| Compound | Space group | Functional | Remark | Formation energy [eV atom⁻¹] | experiment |
|---|---|---|---|---|---|
| ZrNi4Sn | F-43m | RPA@r²SCAN | - | -0.38 | - |
| TiGe3C4 | R3m | revTPSS | doubtful: it includes the strain energy of another functional's geometry | 0.21 | - |
| InGa3P2Sb2 | Pm | PBEsol+D3(BJ) | doubtful: it includes the strain energy of another functional's geometry | -0.09 | - |
| Sr2LaSbO6 | C2/m | r2SCAN meta-GGA | - | -2.84 | - |
| NaRb2TlBr6 | R-3 | r²SCAN+rVV10 | - | -1.60 | - |
| CaF2 (calcium difluoride) | Pnnm | r2SCAN meta-GGA | - | -4.16 | CaF2 (Fm-3m): formation enthalpy -1215 kJ/mol (298.15 K) |
| HfTiMnNi | P4mm | GGA-PBEsol | - | -0.35 | - |
| Ta2WTi2 | I4mm | PET-OMat-S (machine-learned potential) | - | 0.06 | - |
| InSc3SeTe5 | R3m | rev-vdW-DF2 | doubtful: it includes the strain energy of another functional's geometry | -0.99 | - |
| In2Ga3P3Bi2 | R3m | rMS-RPBEl | - | -0.06 | - |
| Li3AgBr3I | Cm | HSE06 hybrid DFT | - | -1.37 | - |
| BaCaHgF6 | Imm2 | TM | - | -3.16 | - |
| TaV3 | Fm-3m | OFR2 | - | 0.05 | - |
| Ti3VCN3 | P4mm | r2SCAN meta-GGA | - | -1.55 | - |
| Ga2SbSe4 | I4/m | DFT-LDA | doubtful: it includes the strain energy of another functional's geometry | -0.32 | - |
| Au2HgSnSSe3 | Cm | GGA-PBEsol | - | -0.11 | - |